Calculated properties

Mg3SSeTe (Cm) by DFT (r2SCAN) -> volume 27 Å³ per atom
CdAlSiN3 (P21), +3% biaxial strain in the (100) plane by DFT (PBEsol) (remark: without LO-TO splitting) -> highest zone-center phonon frequency 852 cm⁻¹
BaSe2S (Cc) by DFT (PBEsol) -> hole mass (harmonic mean over directions) 0.712 m_e, shear modulus (Hill average) 9.84 GPa, Young's modulus (Hill average) 25.08 GPa, Poisson's ratio (Hill average) 0.275, longitudinal speed of sound in a polycrystal 2.675 km/s
Ba3SrNb2O9 (P-3m1), +2.4% biaxial strain in the (0001) plane by DFT (r2SCAN) -> theoretical smallest direct gap 3.312 eV
RbLiZnO2 (I-4m2) by AM05+U -> mean electronic relative permittivity 3.365, long-wavelength refractive index (mean over directions) 1.834, birefringence (extraordinary less ordinary index) -0.069
Mn2CoSn (F-43m), -1.2% uniaxial strain along [111] by HSE03 -> theoretical band gap 0.0 eV
Na2TlTaSe4 (I-42m) by MACE-MPA-0 (machine-learned potential) -> volume 29 Å³ per atom
HfZrN2O (I4mm), at 6 GPa by DFT (r2SCAN) -> lattice constant a 3.946 Å, lattice constant c 10.88 Å, density 6.151 g/cm³, mean distance to the nearest neighbour 2.005 Å, shortest distance from O to its first shell of neighbours 1.925 Å, longest distance from O to its first shell of neighbours 1.943 Å
AgInBr4 (I-4), at 3 GPa by PET-MAD-S 1.6 (machine-learned potential) (remark: without LO-TO splitting) -> highest zone-center phonon frequency 236 cm⁻¹
InSnF5 (Immm), +1.5% biaxial strain in the (001) plane, other dimensions held by DFT (r2SCAN) (remark: without LO-TO splitting) -> highest zone-center phonon frequency 574 cm⁻¹
WPt5 (P-62m), +3% uniaxial strain along [1-100], other dimensions held by DFT (r2SCAN) -> lowest optical phonon at the zone centre (negative if imaginary) 60.55 cm⁻¹
Mg5Y (Cmmm) by hybrid DFT (HSE06) -> lowest optical phonon at the zone centre (negative if imaginary) 139.0 cm⁻¹